DFT results

Al<sub>2</sub>NiPt in Pmn2<sub>1</sub>, (100) surface plane, 8.3 Å thick film by PBE+rVV10L => mean density of states in a window of roughly ±0.2 eV centred on E<sub>F</sub> 0.453 states/eV per atom